{"compound": "10H-zinc sulfide", "system": "uniaxial strain ∥ [11̄00]: -1%", "method": "DFT-PBEsol", "orientationally averaged effective hole mass (harmonic average) [m_e]": 0.400, "elastic strain energy [meV/atom]": 0.672, "σ_uniaxial (tensile > 0) [GPa]": -0.932, "observed": "unstrained ZnS (wurtzite, P63mc): hole mass = 0.6 m_e"}